First-principles data

monoclinic GeSi2O6 (space group C2, monoclinic), +1% [001] uniaxial strain by DFT (PBE) -> theoretical direct gap Eg,dir 5.071 eV
monoclinic HfTiSi2 (space group P21/m, monoclinic), [010], [100] shear strain component = +3.38% by DFT (PBE) -> average DOS within approximately ±0.2 eV of the Fermi level 0.286 states/eV per atom, total energy per atom referenced to zero strain 4.830 meV/atom, shear stress σs 2.801 GPa
orthorhombic Hf4ZrC2N3 (space group Imm2, orthorhombic) by PET-OMat-S (machine-learned potential) -> volume 12 Å3/atom
tetragonal MgCdS2 (space group I-42d, tetragonal) by optB88-vdW -> theoretical direct gap Eg,dir 1.937 eV
cubic yttrium scandate (YScO3) (space group Pm-3m, cubic) by DFT (PBE) -> ΔE (vs. P3m1 phase) 395.2 meV/atom
La3TaO7 (space group Cmmm), +1% biaxial strain in the (001) plane by HSE06@PBE -> theoretical VBM–CBM gap 5.3 eV; vs lab value: unstrained La3TaO7 (orthorhombic weberite, Cmcm): band gap = 4.6 eV
orthorhombic BaPbSn2O6 (space group Amm2, orthorhombic), under biaxial strain of -1% in the (001) plane by DFT (PBE) -> CBM effective mass 0.23 m_0
ScAgO3 (space group P63cm), at 2 GPa by DFT (LDA) -> volume 12 Å3/atom
tetragonal Sc2ZnPb (space group P4/mmm, tetragonal) by DFT (PBEsol) (remark: without LO-TO splitting) -> highest optical phonon frequency at Γ 222 cm^-1
ScCuOS (space group Pmm2) by optB88-vdW -> volume 15 Å3/atom
Zr2CoCu (space group Pm), +1.5% uniaxial strain along [001] by DFT (PBEsol) -> cell parameter a 3.281 Å, unit cell dimension b 4.059 Å, c lattice constant 5.276 Å, crystallographic density Dx 7.708 g/cm3, mean nearest-neighbour (NN) spacing 2.623 Å, shortest Co–X distance (X in the first shell) 2.578 Å
rhombohedral Li3BiS3 (space group R3c, rhombohedral), at p = 15 GPa by DFT (PBEsol) -> cell parameter a 9.930 Å, c lattice constant 7.168 Å, crystallographic density Dx 5.306 g/cm3, mean nearest-neighbour (NN) spacing 2.366 Å, shortest S–X distance (X in the first shell) 2.329 Å, longest center-to-vertex distance in the S coordination polyhedron 2.588 Å
rhombohedral Sn5Si9 (space group R3m, rhombohedral), +2.4% [11-20] uniaxial strain by PET-OMAD-S (machine-learned potential) -> total energy per atom referenced to zero strain 3.475 meV/atom, uniaxial stress (tension positive) 1.869 GPa
cubic CoCd2TeO6 (space group Fm-3m, cubic) by DFT (PBEsol) (remark: doubtful: it includes the strain energy of another functional's geometry) -> formation energy per atom -0.8 eV per atom
GaP (space group P-6m2) by DFT (r2SCAN) (remark: doubtful: it includes the strain energy of another functional's geometry) -> formation energy per atom 0.2 eV per atom; vs lab value: GaP (sphalerite, F-43m): formation enthalpy = -24.8 kcal/mol (298 K, from cell with red phosphorus, emf)
lead(II) chloride (PbCl2), free-standing 2D crystal by DFT (PBE) -> mean nearest-neighbour (NN) spacing 2.937 Å, thickness between the outermost atoms 2.999 Å, cell parameter a 4.375 Å, avg. NN distance at the Cl site (3 neighbors) 2.937 Å